A neutral O vacancy in inverse spinel NiFe2O4 in Imma was studied in r²SCAN+U, where its change in net spin moment caused by a single vacancy equals 0.00 Bohr magnetons. Within DFT-r2SCAN, V<sub>B</sub><sup>0</sup> in KMgBO<sub>3</sub> in P2<sub>1</sub>3 is found to have a change in net spin moment caused by a single vacancy of 1 Bohr magnetons.